First-principles data

| Compound | Case | Method | Remark | Result |
|---|---|---|---|---|
| a-InGaZnO₄ (cooling rate 270 K/ps) | hydroxyl's O at interstitial H (charge +1) | r²SCAN with a full core hole | such values missed their lab check; a learned potential made the glass; some sites include a lasting rearrangement of the glass | site-averaged O K-edge NEXAFS centroid for the 7 atoms with a first coordination shell of 2 In and 1 Zn (528–548 eV window, 1 eV broadening, calibrated to the experimental peak position of ZnO) 539.26 eV; site-averaged O K-edge NEXAFS centroid for the 4 atoms with a first coordination shell of 1 In and 1 Ga (528–548 eV window, 1 eV broadening, calibrated to the experimental peak position of ZnO) 539.33 eV; O K-edge XAS centroid (528–548 eV, 1 eV broadening, calibrated to the measured ZnO peak, averaged over the 6 O sites bonded to 1 In, 1 Ga and 1 Zn) 539.61 eV; site-averaged O K-edge NEXAFS centroid for the 6 atoms with a first coordination shell of 1 In and 2 Zn (528–548 eV window, 1 eV broadening, calibrated to the experimental peak position of ZnO) 539.39 eV; O K-edge XAS onset shift vs. the same atom without the defect (mean of 36 sites) 1.88 eV; edge-onset shift ΔE in the O K-edge absorption spectrum versus the same atom in the defect-free host, lowest of 36 sites 1.22 eV |
| amorphous 3:2:1 indium-gallium-zinc oxide | O atom (of those within 4 Å) whose 1s level changes most at an O vacancy (charge +2) | r²SCAN with half a core hole | such values missed their lab check; a learned potential made the glass; some sites aren't minima in HSE06; some sites include a lasting rearrangement of the glass | O K-edge NEXAFS centroid position (528 to 548 eV, broadened by 1 eV, energy axis calibrated on the experimental ZnO peak, mean of 36 absorbing sites) 538.64 eV; lowest of 36 site-resolved oxygen K-edge absorption centroids (taken from 528 to 548 eV, spectra broadened by 1 eV and calibrated to the experimental ZnO peak) 538.15 eV; O K-edge XANES centroid energy (max. of 36 sites, range 528–548 eV, broadening 1 eV, calibrated to the expt. ZnO peak) 539.18 eV; 1σ width of the distribution of O K-edge spectral centroids over 36 absorbing sites 0.29 eV; site-averaged O K-edge NEXAFS centroid for the 4 atoms with a first coordination shell of 2 In and 1 Ga (528–548 eV window, 1 eV broadening, calibrated to the experimental peak position of ZnO) 538.50 eV; O K-edge XAS centroid (528–548 eV, 1 eV broadening, calibrated to the measured ZnO peak, averaged over the 5 O sites bonded to 2 In, 1 Ga and 1 Zn) 538.64 eV |